SmAsO4 (space group I41/a) by GGA-PBEsol -> volume 12.2 Å³ per atom
Ga3As2Sb (space group P3m1) by PBE0 -> calculated smallest direct gap 0.701 eV
Ta$_5$TiN$_3$ (space group Cm) by SCAN (remark: doubtful: it includes the strain energy of another functional's geometry) -> formation energy -1.09 eV per atom
ordered Si$_{2.5}$Ge$_{0.5}$N$_4$ (space group Pm), [010] axis strained uniaxially by -2.4% by GGA-PBEsol -> longest distance from N to its first shell of neighbours 1.830 Å, mean transverse strain 0.457 %
Cu$_2$O (space group Pn$\bar{3}$m), [111] axis strained uniaxially by -1.5% by rigid-ion Morse (force field) (remark: without LO-TO splitting) -> highest zone-center phonon 713 cm⁻¹; vs measured: unstrained Cu2O (Pn-3m): highest zone-centre phonon = 79 meV (Γ4- (Γ15-) mode)
SiO$_2$ (space group I4$_1$/amd) by GGA-PBE -> formation energy -2.57 eV per atom; vs measured: SiO2 (alpha quartz, P3121): formation enthalpy = -910.94 kJ/mol, or -3.1471 eV/atom
Sn$_3$GeSi$_2$N$_8$ (space group Pm), [010] axis strained uniaxially by +0.75% by GGA-PBE (remark: doubtful) -> hole mass (harmonic mean over directions) 1.665 m_e
Zn$_4$VN$_4$ (space group P$\bar{4}$3m) by HSEsol -> calculated band gap 0.00 eV